{"formula": "bilayer of GaSe-type GaInS2 (S-In-Ga-S from the bottom) on ZrS2 in AbC BaaB stacking", "case": "site letters run upward, cations lowercase and anions uppercase, layers constrained to equal in-plane lattice constants", "xc": "rev-vdW-DF2 with spin-orbit coupling", "remark": "not checked against measurements", "computed electronic band gap [eV]": 1.10}
{"formula": "polar orthorhombic (Pca21) Hf0.5Zr0.5O2 with Sr on 6.25% of the cation sites and compensating vacancies on 3.12% of the O sites", "case": "(111) film at +2% biaxial strain, one quasi-random Hf15Zr15Sr2O62 cell, uniform polarization reversal with the polar and spacer layers swapping roles", "xc": "HSE06 on r2SCAN+rVV10 geometries", "computed electronic band gap (at the transition state) [eV]": 5.42}
{"formula": "1 Be_Zn in 16-formula-unit wurtzite ZnO", "case": "relaxed to zero stress, space group Pm", "xc": "HSE06 on r2SCAN+rVV10 geometries", "remark": "not checked against measurements; the wurtzite cell's phonons weren't tested", "computed electronic band gap [eV]": 2.74}
{"formula": "zinc blende GaN co-doped with 4.17% Ca and 4.17% Ge on the cation sites", "case": "no applied stress, one SQS realization with cell contents Ga44Ca2Ge2N48", "xc": "HSE06 on r2SCAN+rVV10 geometries", "remark": "this method missed its lab check", "computed electronic band gap (counting any defect levels) [eV]": 2.48}
{"formula": "Gd-substituted polar orthorhombic Hf0.5Zr0.5O2 with Gd on 12.5% of cation sites and 3.12% of the O sites vacant to compensate it", "case": "(111) thin film, 0% epitaxial strain, one Hf14Zr14Gd4O62 SQS supercell, lowest unconstrained path found for ferroelectric switching of 32 f.u.", "xc": "HSE06 on r2SCAN+rVV10 geometries", "remark": "4f levels left out", "computed electronic band gap (at the transition state) [eV]": 4.87}
{"formula": "Mg-W co-doped wurtzite AlN with 37.5% Mg and 12.5% W on the cation sites", "case": "σ = 0, Al24Mg18W6N48 SQS (one configuration), lowest path found for P reversal of 48 f.u., no constraint on the path", "xc": "HSE06 on r2SCAN+rVV10 geometries", "remark": "a structure has almost no gap, so the k-mesh may be too coarse", "computed electronic band gap (at the transition state) [eV]": 0.43}
{"formula": "tetragonal (P42/nmc) Hf0.5Zr0.5O2 with Ba on 3.12% of the cation sites and compensating vacancies on 1.56% of the O sites", "case": "clamped to the polar phase's (111) plane at +2% biaxial strain, in its own lowest orientation, one quasi-random Zr16Hf15BaO63 cell", "xc": "HSE06 on r2SCAN+rVV10 geometries", "remark": "not checked against measurements; the tetragonal cell is distorted, and is tetragonal only on average", "computed electronic band gap (counting any defect levels) [eV]": 5.44}
{"formula": "Ce-substituted HfO2 with the tetragonal P42/nmc structure and an Ce cation fraction of 12.5%", "case": "Hf28Ce4O64 SQS supercell, one configuration, matched to the polar phase's (001) plane at -2% biaxial strain, own lowest-energy orientation", "xc": "HSE06 on r2SCAN+rVV10 geometries", "remark": "not checked against measurements; the tetragonal cell is distorted, and is tetragonal only on average", "computed electronic band gap (counting any defect levels) [eV]": 3.92}
{"formula": "polar orthorhombic (Pca21) HfO2 with Y on 12.5% of the cation sites and compensating vacancies on 3.12% of the O sites, with the dopants filling adjacent cation planes in turn, normal to the polar phase's b axis", "case": "stress-free, Hf28Y4O62 cell, uniform polarization reversal with oxygen crossing the cation planes, through Pbcm", "xc": "HSE06 on r2SCAN+rVV10 geometries", "computed electronic band gap (at the transition state) [eV]": 5.02}
{"formula": "Sc-doped wurtzite Zn0.67Mg0.33O with Sc on 12.5% of cation sites and charge-compensating vacancies on 6.25% of cation sites", "case": "no applied stress, one SQS realization with cell contents Zn23Mg16Sc6O48", "xc": "HSE06 hybrid DFT", "remark": "this method missed its lab check", "computed electronic band gap (counting any defect levels) [eV]": 3.00}
{"formula": "ZrO2 in the antipolar Pbca structure, dual-substituted on the cation sublattice with 6.25% Ba and 12.5% Ta", "case": "no applied stress, one SQS realization with cell contents Zr26Ta4Ba2O64", "xc": "r2SCAN+rVV10", "remark": "not checked against measurements", "computed electronic band gap (counting any defect levels) [eV]": 3.34}
{"formula": "layered hexagonal GaN co-doped with 16.7 cat% Sr and 16.7 cat% Ge, held flat", "case": "no applied stress, one SQS realization with cell contents Ga32Sr8Ge8N48", "xc": "r2SCAN+rVV10", "remark": "the same calculation in HSE06 missed its lab check", "computed electronic band gap (counting any defect levels) [eV]": 0.87}
{"formula": "(Zn, Hf)-codoped Al0.67Sc0.33N in the rocksalt structure (8.33% and 8.33% of cation sites, respectively)", "case": "no applied stress, one SQS realization with cell contents Al24Sc16Hf4Zn4N48", "xc": "HSE06 on r2SCAN+rVV10 geometries", "remark": "this method missed its lab check", "computed electronic band gap (counting any defect levels) [eV]": 1.55}
{"formula": "Ca-doped wurtzite ZnO with Ca on 8.33% of cation sites", "case": "(0001) thin film, +3% epitaxial strain, one Zn44Ca4O48 SQS supercell, lowest unconstrained path found for ferroelectric switching of 48 f.u.", "xc": "HSE06 on r2SCAN+rVV10 geometries", "computed electronic band gap (at the transition state) [eV]": 2.81}
{"formula": "Lu-substituted polar orthorhombic ZrO2 with Lu on 6.25% of cation sites and 1.56% of the O sites vacant to compensate it", "case": "(001) film with εxx = εyy = 0% in the film plane, one Zr30Lu2O63 SQS supercell, homogeneous reversal via space group Pbcm, O atoms traversing the cation planes", "xc": "HSE06 on r2SCAN+rVV10 geometries", "computed electronic band gap (at the transition state) [eV]": 4.57}
{"formula": "monoclinic (P21/c) Hf0.5Zr0.5O2 with Al on 3.12% of the cation sites, Gd on 3.12% of the cation sites and compensating vacancies on 1.56% of the O sites", "case": "stress-free, one quasi-random Hf15Zr15AlGdO63 cell", "xc": "HSE06 on r2SCAN+rVV10 geometries", "remark": "not checked against measurements; 4f levels left out", "computed electronic band gap (counting any defect levels) [eV]": 5.42}